DFT results

compound & space group & case & method & result \\
\hline
calcite-type aluminium orthoborate & R$\bar{3}$c, No. 167 & temperature: 300 & r2SCAN & r2SCAN-BTE phonon thermal conductivity at 300 K, maximised over all directions 45.23 W/m-K; direction-averaged phonon thermal conductivity of the isotopically pure crystal at 300 K from the Boltzmann transport equation with r2SCAN 44.99 W/m-K; τ$_{4ph}$⁻¹/τ$_{tot}$⁻¹ for heat-carrying modes (r2SCAN-BTE, T = 300 K) 3.3 %; phonon mean-free-path at a normalised accumulated thermal conductivity of 0.5 at 300 K (Peierls–Boltzmann equation, r²SCAN) 36.5 nm; BTE-calculated LTC along the a axis at 300 K using r2SCAN 45.23 W/m-K; b-axis lattice thermal conductivity at 300 K from the Boltzmann transport equation with r2SCAN 45.23 W/m-K \\
orthorhombic bismuthyl iodate (BiO(IO$_{3}$)) & Pca2$_{1}$, No. 29 & (010) surface & r²SCAN+rVV10 & surface energy γ 0.40 J m⁻² \\
La2Al3Th2Si3O5 & R-3m & - & r2SCAN & net magnetic moment μ 0.00 μB/atom \\
rhombohedral LiAlW$_{4}$Si$_{7}$N$_{16}$ & R3m, No. 160 & temperature: 300 & Boltzmann equation in r²SCAN & κ$_{l}$,avg at T = 300 K (r²SCAN) 91.3 W/m-K; mean ratio of phonon line width to phonon frequency at 300 K (DFT-BTE, r2SCAN) 0.55 %; relative coherence contribution to the lattice thermal conductivity at 300 K (BTE, r2SCAN) 1.24 % \\
tetragonal Sc$_{5}$Te$_{4}$Se & I4/mmm, No. 139 & - & r²SCAN+rVV10 & enthalpy of formation -1.40 eV per atom \\
TaOBr3 & P42/mnm & - & r2SCAN & high-frequency dielectric constant 4.11; min. optical phonon freq. (Γ point) 17 cm-1; maximum zone-center phonon frequency with LO-TO splitting 761 cm-1; average polar-mode frequency ⟨ω⟩ 56 cm-1 \\
monoclinic IrPtP$_{4}$ & P2$_{1}$/c, No. 14 & - & r2SCAN & mass density 9.12 g/cm³; signed distance to the hull of all other phases (positive above) 34 meV/atom; E$_{coh}$ 5.17 eV per atom \\
orthorhombic Cs$_{2}$NiGeO$_{4}$ & Pca2$_{1}$, No. 29 & - & r²SCAN+U & volume per atom 18.0 Å3/atom \\